Simulation summary

Calculations on I4/mmm Mn2Au(001) on Pm-3n Cr3Si(100) with r2SCAN+rVV10 yield a minimum distance across the interface d$_{min}$ of 2.52 Å and a work function of Mn$_{2}$Au minus that of Cr$_{3}$Si of -0.28 eV.
With r2SCAN, we obtain for BiHf on amorphous ZrO2 (remark: a learned potential made the glass) a vacuum work function of the separated metal slab of 3.723 eV and an unrelaxed W$_{ad}$ of 1.830 J/m^2.
Calculations on crystalline IrMo on amorphous Al2O3 with 7 O/nm² between them with r2SCAN (remark: a learned potential made the glass; this method failed its lab check) yield a WF_eff of 5.880 eV.
Calculations on Sc$_{3}$Si$_{5}$ in contact with Si(100) with r2SCAN yield an energy per unit interface area of 0.93 J/m^2.